First-principles data

formula, space group, method, shear modulus [GPa], Young's modulus E [GPa]
Nd1 O6 Rb3 Sb2, P-3m1, r²SCAN, 25, 62